Relaxed structures from a DFT study of interstitial H near the interface of amorphous Al2O3 on ZnO(11-20)

They can include metastable forms and reference structures, such as a clean host or a free molecule. Learned potentials proposed many of the starting structures, and made any amorphous part.

A periodic cell (Al100HO278Zn128, charge +1), relaxed in HSE06:
507
Lattice="11.2082 10.4233 0 -11.2082 10.4233 0 0 0 24.4161" pbc="T T T"
Zn -3.673 13.137 0.243
Zn 7.533 13.139 0.244
O -7.261 7.174 0.496
O 3.943 7.175 0.498
O -1.537 1.76 0.573
Zn 3.836 5.17 0.602
O -3.651 10.055 0.576
O 7.556 10.056 0.579
Zn -1.657 10.219 0.578
Zn 9.55 10.225 0.583
O -1.527 12.176 0.569
Zn 3.839 15.592 0.601
O -3.65 4.619 0.703
O 1.863 4.644 0.736
O -3.646 15.043 0.699
O 1.866 15.064 0.739
Zn 1.86 2.638 0.773
O -1.736 7.305 0.811
Zn -3.581 7.938 0.801
Zn 1.994 7.928 0.766
Zn 7.629 7.941 0.804
O -9.204 9.825 0.811
O 2.001 9.827 0.811
O -7.427 12.518 0.825
O 3.781 12.517 0.822
Zn 1.862 13.059 0.779
O -1.736 17.724 0.823
Zn 1.997 18.35 0.768
Zn -1.894 5.267 0.909
Zn -7.461 10.508 0.913
Zn 3.746 10.507 0.913
Zn -1.892 15.691 0.924
Zn -6.379 7.82 2.249
O -4.488 12.517 2.192
O 6.716 12.516 2.196
Zn -0.862 2.54 2.253
O 4.729 4.661 2.277
Zn -4.567 5.211 2.253
O -4.523 7.215 2.342
O 6.683 7.214 2.343
Zn 4.828 7.819 2.251
O -6.337 9.811 2.326
O -0.827 9.789 2.332
O 4.868 9.81 2.328
O 10.382 9.792 2.336
Zn -10.174 10.419 2.348
Zn -4.482 10.562 2.29
Zn 6.723 10.562 2.292
Zn -0.859 12.956 2.253
O 4.729 15.082 2.276
Zn -4.566 15.634 2.251
O 1.041 1.988 2.376
O -0.805 4.542 2.355
O 1.121 7.196 2.421
Zn -0.734 7.831 2.414
Zn 1.035 10.416 2.352
O 1.043 12.408 2.382
Zn -6.332 13.114 2.382
Zn 4.873 13.113 2.384
O -0.802 14.958 2.362
O 1.122 17.617 2.423
Zn -0.731 18.259 2.42
Zn 1.034 5.241 2.459
Zn 1.036 15.663 2.46
O -1.732 1.977 3.927
O -3.623 4.606 3.92
O -7.297 7.216 3.899
O 3.911 7.217 3.903
O -3.598 9.803 3.893
O 7.609 9.803 3.895
O -7.304 12.403 3.941
O -1.73 12.396 3.927
O 3.903 12.401 3.944
Zn -3.593 13.053 3.855
Zn 7.611 13.054 3.858
O -3.624 15.028 3.921
Zn 3.873 15.659 3.948
Zn 2.024 2.584 3.978
O 2.02 4.567 3.999
Zn -1.747 5.18 3.988
Zn 3.874 5.237 3.95
O -1.718 7.165 3.987
Zn -3.587 7.815 3.959
Zn 2.043 7.845 4.019
Zn 7.619 7.814 3.961
O -9.182 9.818 3.983
O 2.024 9.817 3.988
Zn -7.305 10.415 3.953
Zn -1.729 10.415 3.958
Zn 3.902 10.413 3.956
Zn 9.476 10.42 3.957
Zn 2.023 13.004 3.987
O 2.021 14.987 4
Zn -1.748 15.601 3.99
O -1.72 17.586 3.987
Zn 2.045 18.269 4.018
Zn -0.782 2.573 5.548
Zn -4.518 5.196 5.55
Zn -6.371 7.8 5.548
Zn -4.497 10.405 5.54
Zn 6.707 10.406 5.541
O -4.496 12.39 5.513
O 6.709 12.389 5.516
Zn -0.779 12.99 5.55
O 1.094 1.962 5.602
O -0.778 4.554 5.587
O 4.815 4.577 5.559
Zn 1.088 5.184 5.624
O -4.506 7.177 5.587
O 1.104 7.167 5.623
O 6.7 7.176 5.59
Zn -0.772 7.786 5.595
Zn 4.835 7.799 5.554
O -6.368 9.778 5.558
O -0.785 9.77 5.579
O 4.837 9.777 5.564
O 10.423 9.772 5.575
Zn -10.125 10.405 5.597
Zn 1.085 10.4 5.606
O 1.095 12.381 5.613
Zn -6.365 13.016 5.561
Zn 4.84 13.013 5.567
O -0.779 14.972 5.587
O 4.816 14.997 5.554
Zn -4.518 15.619 5.553
Zn 1.087 15.604 5.622
O 1.102 17.587 5.617
Zn -0.773 18.212 5.59
O -3.568 4.536 7.15
Zn -3.552 12.976 7.136
Zn 7.65 12.978 7.142
O -1.686 1.93 7.189
Zn 2.043 2.568 7.217
O 2.033 4.549 7.234
Zn -1.696 5.151 7.226
Zn 3.899 5.175 7.197
O -1.694 7.135 7.215
O -7.296 7.153 7.177
O 3.913 7.156 7.186
Zn -3.562 7.771 7.206
Zn 2.039 7.775 7.244
Zn 7.643 7.772 7.209
O -9.176 9.757 7.203
O -3.563 9.75 7.156
O 2.028 9.757 7.218
O 7.641 9.75 7.156
Zn -7.306 10.387 7.17
Zn -1.694 10.363 7.228
Zn 3.9 10.383 7.179
Zn 9.509 10.371 7.221
O -1.682 12.347 7.195
O -7.292 12.37 7.177
O 3.913 12.366 7.184
Zn 2.04 12.982 7.235
O -3.571 14.959 7.158
O 2.032 14.963 7.23
Zn -1.698 15.575 7.219
Zn 3.897 15.595 7.188
O -1.698 17.558 7.207
Zn 2.042 18.2 7.233
Zn -0.74 2.518 8.808
O -0.755 4.499 8.84
O 4.84 4.538 8.822
Zn -4.499 5.147 8.759
O -4.484 7.127 8.85
Zn -0.743 7.74 8.818
Zn -6.352 7.764 8.792
Zn 4.853 7.764 8.805
O -6.355 9.74 8.771
O 4.845 9.74 8.785
O 10.448 9.731 8.846
Zn -4.478 10.343 8.794
Zn 6.722 10.348 8.79
Zn -10.108 10.378 8.822
Zn 1.098 10.367 8.841
O -4.461 12.33 8.778
O 6.739 12.331 8.782
Zn -0.738 12.934 8.812
Zn -6.325 12.979 8.775
Zn 4.873 12.97 8.79
O -0.756 14.917 8.832
O 4.838 14.953 8.808
Zn -4.496 15.573 8.772
Zn -0.738 18.178 8.798
O 1.144 1.936 8.865
Zn 1.113 5.13 8.877
O 1.13 7.119 8.883
O 6.724 7.129 8.857
O -0.762 9.721 8.859
O 1.143 12.352 8.891
Zn 1.111 15.55 8.864
O 1.128 17.537 8.868
O -3.558 4.478 10.335
O -1.632 1.833 10.443
O -7.261 7.109 10.421
O -1.661 7.054 10.421
O 3.951 7.119 10.442
O -9.17 9.716 10.405
O -3.523 9.669 10.375
O 2.024 9.717 10.438
O 7.679 9.681 10.371
Zn -7.312 10.367 10.366
Zn 3.887 10.363 10.382
O 3.966 12.349 10.418
O -7.222 12.354 10.401
Zn -3.486 12.925 10.357
Zn 7.712 12.921 10.373
O -3.545 14.908 10.353
Zn 3.911 15.551 10.426
O -1.656 17.506 10.402
Zn 2.113 2.536 10.481
O 2.048 4.529 10.505
Zn -1.679 5.057 10.493
Zn 3.919 5.137 10.451
Zn -3.524 7.698 10.461
Zn 2.081 7.747 10.476
Zn 7.683 7.716 10.464
Zn 9.556 10.263 10.539
O -1.628 12.248 10.455
Zn 2.095 12.941 10.524
O 2.041 14.939 10.494
Zn -1.673 15.52 10.464
Zn 2.086 18.178 10.45
Zn -1.647 10.244 10.555
O -6.293 9.715 11.925
Zn -0.585 2.358 12.017
Zn -4.43 5.046 12.009
O 4.901 9.735 11.953
O -4.408 12.244 12.038
O 6.776 12.257 12.047
Zn -0.604 12.831 12.013
Zn -4.382 15.504 12.035
Zn -0.746 18.068 12.049
O 1.304 1.789 12.147
O -0.689 4.334 12.086
Zn -0.75 7.571 12.074
Zn -6.351 7.72 12.059
Zn 4.863 7.739 12.082
Zn -10.018 10.241 12.144
Zn -4.406 10.196 12.072
Zn 6.791 10.23 12.059
Zn -6.327 12.911 12.065
Zn 4.859 12.896 12.094
O -0.672 14.809 12.064
O -6.292 14.931 12.113
O 4.859 14.921 12.101
Zn 1.156 5.071 12.232
O -4.501 7.031 12.231
O 1.213 7.139 12.249
O -0.715 9.562 12.227
Zn 1.178 10.233 12.179
O 1.262 12.222 12.222
Zn 1.173 15.541 12.186
O 1.212 17.591 12.229
O -0.705 20.036 12.21
O 6.719 7.067 12.251
O -3.209 4.114 13.144
O -2.003 16.972 13.147
O -1.994 6.483 13.206
O -3.155 9.202 13.192
O 8.039 9.28 13.206
O -8.549 9.414 13.214
O 2.641 9.392 13.248
O -3.144 14.542 13.172
O 2.472 4.163 13.411
O 3.747 6.765 13.422
O -7.476 12.025 13.379
O 3.682 12.032 13.402
O 9.294 11.952 13.429
Al -3.456 12.857 13.405
Al 7.745 12.857 13.435
O 2.401 14.614 13.445
O 3.726 17.195 13.409
Al -7.057 10.318 13.501
Al 4.121 10.324 13.529
O -1.877 12.032 13.463
Al -1.556 4.8 13.648
Al 4.009 5.012 13.613
Al -3.386 7.5 13.576
Al 7.843 7.58 13.584
Al 2.28 7.732 13.593
Al -1.504 15.338 13.601
Al 3.974 15.44 13.601
Al 2.276 18.19 13.578
Al 2.177 2.386 13.751
Al 2.135 12.835 13.826
Al -1.63 9.805 13.917
Al 9.57 9.949 13.91
O 0.187 16.002 14.348
O 0.574 2.857 14.37
O 0.212 5.524 14.36
O -5.664 10.006 14.448
O 0.431 13.361 14.42
O 5.485 9.989 14.505
O -0.129 0.256 14.62
O -0.081 10.557 14.577
Al -0.728 12.159 14.828
O -4.393 12.442 14.828
O 6.767 12.415 14.821
O -1.297 18.754 14.831
Al -0.823 1.945 14.852
O -1.298 8.273 14.888
O -6.283 14.643 14.885
O 4.888 14.643 14.862
O -1.685 3.7 15.089
O 1.356 8.073 15.117
O 1.354 18.554 15.089
Al -0.074 7.025 15.186
Al -0.069 17.521 15.173
Al 1.285 4.326 15.302
O -3.725 7.27 15.32
O 7.518 7.291 15.331
O -1.893 14.644 15.312
Al 1.28 14.821 15.289
Al -4.407 10.699 15.371
Al 6.77 10.686 15.392
O -2.638 10.39 15.472
O 8.536 10.386 15.528
H -2.837 14.886 15.483
O 2.745 5.536 15.725
Al 1.007 9.784 15.736
Al -10.233 9.863 15.719
O -8.795 10.787 15.732
O 2.37 10.816 15.72
O 2.479 13.408 15.734
O 2.724 15.981 15.729
O 2.518 2.975 15.782
Al -5.085 13.618 15.971
Al 6.127 13.627 15.952
O -4.287 15.255 16.229
Al 3.769 4.142 16.278
O -4.364 4.83 16.262
O -6.245 7.713 16.332
Al -2.287 7.695 16.308
O 4.977 7.695 16.33
Al 3.754 14.574 16.263
Al -2.245 18.228 16.279
Al -4.942 6.495 16.437
Al 6.293 6.504 16.432
O -1.153 12.287 16.514
O -1.074 1.818 16.613
O -0.924 6.6 16.667
O -0.89 17.119 16.669
Al -1.217 3.572 16.788
O 0.38 4.355 16.887
Al -8.057 11.926 16.859
Al 3.149 11.92 16.858
O -6.565 13.098 16.944
O 4.61 13.105 16.922
Al -1.176 14.013 16.859
O 0.388 14.817 16.883
Al 3.449 6.731 16.985
Al 3.439 17.179 16.993
O -4.853 10.509 17.055
O 6.324 10.49 17.079
Al -1.796 10.562 17.073
Al 9.445 10.612 17.088
O -0.124 9.758 17.21
O -0.132 20.153 17.214
O 7.24 13.147 17.355
O -3.953 13.181 17.367
O 4.589 5.363 17.46
O 4.553 15.805 17.463
O -2.512 8.799 17.646
Al -6.181 9.131 17.617
Al 5.023 9.122 17.614
O 1.727 6.821 17.725
O 8.674 8.783 17.682
O 1.736 17.268 17.74
O -7.265 10.497 17.846
O 3.91 10.473 17.822
Al -3.784 4.527 17.904
Al -3.787 14.995 17.943
Al 0.194 5.902 17.997
O -3.971 6.598 17.96
Al 0.192 16.373 18.007
O -4.02 16.973 18.003
O -2.022 4.407 18.142
Al -4.183 11.687 18.233
Al 7.026 11.665 18.238
O -2.019 14.862 18.175
O -7.322 7.903 18.418
O 3.873 7.886 18.4
O -9.048 12.041 18.441
O 2.157 12.039 18.436
O -2.52 11.174 18.595
O 8.68 11.156 18.624
O 2.785 4.179 18.863
Al -3.622 8.095 18.858
Al 7.568 8.068 18.87
Al -0.101 9.044 18.862
O 2.78 14.594 18.863
Al -0.101 19.469 18.871
Al 4.509 4.501 19.044
Al 4.504 14.93 19.035
Al 1.328 3.067 19.111
O -0.523 7.325 19.122
Al 2.356 7.663 19.142
O -5.059 9.116 19.124
O 6.128 9.089 19.138
Al 1.334 13.493 19.107
O -0.519 17.75 19.145
Al -8.366 10.581 19.192
Al 2.835 10.572 19.187
O -4.948 14.589 19.249
O 6.257 14.598 19.228
Al 2.369 18.105 19.159
O -9.57 9.27 19.301
O 1.634 9.257 19.288
O -0.349 12.84 19.295
O -0.336 2.396 19.374
O 0.385 4.756 19.41
O 0.393 15.194 19.411
Al -1.243 3.95 19.741
Al -1.233 14.396 19.759
O -4.903 11.898 19.92
O 6.288 11.894 19.916
Al -1.507 11.706 20.062
Al 9.689 11.693 20.087
O -0.817 9.973 20.181
O 10.39 9.96 20.2
O -2.567 2.779 20.3
O -2.55 13.207 20.304
Al -5.478 10.259 20.437
Al 5.727 10.251 20.439
O 2.178 6.656 20.482
O -3.059 7.738 20.477
O 8.139 7.723 20.489
Al -4.224 13.555 20.53
Al 6.97 13.556 20.512
O 2.181 17.084 20.489
Al -1.415 6.968 20.641
O -7.28 10.315 20.644
O 3.923 10.311 20.636
Al 2.333 4.824 20.676
Al 2.32 15.251 20.671
Al -1.418 17.399 20.66
O 4.193 4.749 20.781
O 4.185 15.17 20.774
O 1.783 3.061 20.875
O -1.74 5.239 20.887
O 1.755 13.48 20.871
O -1.73 15.667 20.912
O -4.335 4.379 21.793
O -0.175 7.642 21.755
O -4.563 9.652 21.819
O 6.644 9.651 21.823
O -4.326 14.804 21.806
O -0.175 18.066 21.771
Al -0.322 9.954 21.946
O -1.035 11.632 21.943
O -1.065 1.19 21.966
O -9.818 10.598 22.017
O 1.394 10.593 22.009
Al -0.323 20.373 21.96
Al 5.291 5.082 22.101
O -5.749 6.843 22.13
O 5.461 6.841 22.139
Al 1.605 7.114 22.134
Al -4.109 7.788 22.098
Al 7.098 7.786 22.107
Al 5.286 15.506 22.094
Al 1.603 17.536 22.142
Al 1.656 1.977 22.198
Al 1.653 12.396 22.199
Al -8.062 10.122 22.325
Al 3.148 10.12 22.32
O 1.836 5.296 22.363
O 1.827 15.715 22.36
Al -2.555 4.951 22.486
O -8.269 8.286 22.519
O 2.941 8.285 22.514
Al -2.55 15.376 22.509
O -7.898 12.003 22.705
O 3.31 12.004 22.697
O -2.725 6.799 22.753
O -2.722 17.226 22.769
O -2.413 3.318 23.095
O -2.411 13.732 23.095
Al -1.082 2.284 23.363
Al -6.627 7.929 23.39
Al 4.58 7.93 23.393
O -1.042 9.245 23.416
Al -1.075 12.706 23.36
O -1.033 19.663 23.436
O 0.682 2.755 23.49
Al -0.982 7.383 23.531
O 0.688 13.179 23.495
O -6.577 14.593 23.49
O 4.628 14.593 23.485
Al -0.978 17.806 23.546
O -0.898 5.34 23.575
O -6.686 9.815 23.556
O 4.52 9.816 23.555
Al -4.844 10.164 23.589
Al 6.363 10.165 23.591
O -5.078 11.998 23.615
O 6.129 11.999 23.619
O -0.899 15.756 23.589
Al -6.647 12.818 23.657
Al 4.56 12.818 23.654
Al 0.849 5.127 23.768
O -4.816 8.252 23.782
O 6.389 8.254 23.789
Al 0.85 15.543 23.772
O 0.876 7.017 23.898
O 0.88 17.431 23.907
